Computed values

formula, symmetry, theory, result
MgPt2Zn3, P6/mmm, DFT (r2SCAN), interband ε2 (3 eV) 6.5; interband ε2 (5 eV) 6.2
Ac-Pd-Cd compound AcPd4Cd, F-43m, DFT (r2SCAN), interband ε2 (0.5 eV) 20; interband ε2 (0.75 eV) 20; interband ε2 (1 eV) 37; interband ε2 (1.25 eV) 39; interband ε2 (1.5 eV) 25; interband ε2 (2 eV) 28
ErMn12, I-4m2, DFT (r2SCAN), interband ε2 (3 eV) 15; interband ε2 (5 eV) 8.3
Pd-Ag-Zn compound Pd3AgZn12, P4/mmm, DFT (r2SCAN), interband ε2 (0.5 eV) 48; interband ε2 (0.75 eV) 22; interband ε2 (1 eV) 8.3; interband ε2 (1.25 eV) 4.2; interband ε2 (1.5 eV) 5.6; interband ε2 (2 eV) 13
Sc-Zr-Pt compound Sc3ZrPt4, I4/mmm, DFT (r2SCAN), interband ε2 (3 eV) 3.0; interband ε2 (5 eV) 18
Fe-Zn compound Fe5Zn4, I4/mmm, DFT (r2SCAN), interband ε2 (3 eV) 11; interband ε2 (5 eV) 7.5
Cu-Ag-Zn compound CuAg2Zn8, C2/m, DFT (r2SCAN), interband ε2 (3 eV) 8.9; interband ε2 (5 eV) 3.4
Y-Ni-Ga compound YNi2Ga2, I4/mmm, DFT (r2SCAN), interband ε2 (0.5 eV) 73; interband ε2 (0.75 eV) 50; interband ε2 (1 eV) 28; interband ε2 (1.25 eV) 18; interband ε2 (1.5 eV) 13; interband ε2 (2 eV) 12
ScHfPd2, P4/mmm, DFT (r2SCAN), interband ε2 (3 eV) 3.8; interband ε2 (5 eV) 13
silver tantalum niobium sulfide (AgTaNbS4), P3m1, r²SCAN+rVV10, interband ε2 (0.5 eV) 0.11; interband ε2 (0.75 eV) 0.00; interband ε2 (1 eV) 0.01; interband ε2 (1.25 eV) 1.8; interband ε2 (1.5 eV) 5.8; interband ε2 (2 eV) 4.4
Zr-Zn-Al compound Zr3ZnAl, Cmcm, DFT (r2SCAN), interband ε2 (0.5 eV) 46; interband ε2 (0.75 eV) 33; interband ε2 (1 eV) 27; interband ε2 (1.25 eV) 30; interband ε2 (1.5 eV) 36; interband ε2 (2 eV) 30
Y-In compound Y2In3, Cmce, DFT (r2SCAN), interband ε2 (0.5 eV) 48; interband ε2 (0.75 eV) 27; interband ε2 (1 eV) 23; interband ε2 (1.25 eV) 22; interband ε2 (1.5 eV) 19; interband ε2 (2 eV) 16